formula & theory & nearest-neighbour distance to Zn at the preferred adsorption site [Å] & had at the global-minimum site (zero at the clean surface's outermost atom) [Å] & atoms-in-molecules (AIM) charge at the lowest-energy site [e] & abs(ms) of the adatom from Hirshfeld partitioning, lowest-energy adsorption site [μ_B] \\
\hline
In monomer on Zn(0001) & r²SCAN+rVV10 & 2.88 & 2.34 & 0.29 & 0.00 \\